Simulation summary

At the PBEsol level, type-B CoSi2 on silicon doped at 3 × 10²⁰ cm⁻³ with aluminum occupying 2/3 of the sites in plane 1 shows an ideal work of separation of 3.14 J m⁻² and a depth of the Fermi level in the slab's own bands of 0.00 eV.
At the PBE level, the TaC–HfO2–SiO2 heterostructure with 2.5 nm of HfO2, 0.5 nm of SiO2 and an oxygen plane hosting 3 C shows an ideal work of separation of 8.48 J m⁻².
At the PBEsol level, the TiN/HfO2 (1.8 nm)/SiO2 (0.7 nm) gate stack with 1 Al and 2 Zr in the cap plane, 3 vacancies in the oxygen plane and 4 vacancies in the contact plane shows an ideal work of separation of 9.54 J m⁻².
According to PBE, the NbN/HfO2/SiO2 structure (t_HfO2 = 1.4 nm, t_SiO2 = 0.8 nm) containing 1 cap-plane Al, 3 O-plane N, 4 contact-plane Re and 4 second-plane C atoms has an ideal work of separation of 6.91 J m⁻².
According to PBEsol, the HfN gate on 2.2 nm HfO2 with a 0.7 nm SiO2 interfacial layer and an oxygen plane incorporating 2 C and 1 N has an ideal work of separation of 8.81 J m⁻².
According to PBEsol, the TiC metal gate on 2.1 nm of HfO2 over 0.5 nm of SiO2 with 3 zirconium atom(s) in the capping plane, 3 oxygen-plane and 4 contact-plane sites vacant, and 2 nitrogen plus 1 oxygen atoms in the second plane has an ideal work of separation of 9.35 J m⁻².